Calculations on monoclinic (P21/c) Hf0.5Zr0.5O2 with Sc on 6.25% of the cation sites and compensating vacancies on 1.56% of the O sites (clamped to the polar phase's (001) plane at 0% biaxial strain, in its own lowest orientation, one quasi-random Hf15Zr15Sc2O63 cell) with PBEsol (remark: not checked against measurements) yield an average low-frequency dielectric constant at constant strain of 19.1, a clamped out-of-plane static dielectric constant with the long axis normal to the film and the 2-fold axis in-plane of 16.2, an average ion-clamped dielectric constant ε∞ of 5.10, a lowest principal low-frequency permittivity at constant strain, electronic plus ionic of 16.0, a middle principal static relative permittivity at fixed strain of 20.4 and a largest principal low-frequency dielectric constant, clamped (fixed strain) of 21.0.
With HSE06, we obtain for monoclinic Hf0.5Zr0.5O2, space group P21/c, doped with zinc (6.25% of cation sites) and containing 3.12% compensating oxygen vacancies (zero pressure, one Hf15Zr15Zn2O62 SQS) an average low-frequency dielectric constant at constant strain of 17.7, a lowest principal low-frequency permittivity at constant strain, electronic plus ionic of 15.3, a middle principal static relative permittivity at fixed strain of 18.4 and a largest principal low-frequency dielectric constant, clamped (fixed strain) of 19.4.
Calculations on monoclinic (P21/c) ZrO2 with Gd on 6.25% of the cation sites and compensating vacancies on 1.56% of the O sites (clamped to the polar phase's (001) plane at -3% biaxial strain, in its own lowest orientation, one quasi-random Zr30Gd2O63 cell) with LDA (remark: not checked against measurements; the monoclinic phase is strongly distorted) yield an average low-frequency dielectric constant at constant strain of 18.9, a clamped out-of-plane static dielectric constant with the long axis normal to the film and the 2-fold axis in-plane of 16.7, an average ion-clamped dielectric constant ε∞ of 5.24, a lowest principal low-frequency permittivity at constant strain, electronic plus ionic of 16.7, a middle principal static relative permittivity at fixed strain of 19.0 and a largest principal low-frequency dielectric constant, clamped (fixed strain) of 20.9.
Calculations on polar orthorhombic (Pca21) HfO2 with Cd on 6.25% of the cation sites and compensating vacancies on 3.12% of the O sites (stress-free, one quasi-random Hf30Cd2O62 cell) with PBEsol yield an average low-frequency dielectric constant at constant strain of 21.8, a static dielectric constant along the long a axis at fixed strain of 20.0, an εb at fixed strain (static) of 23.1 and a static dielectric tensor component ε33 at fixed strain, with 3 along the polar axis c of 22.4.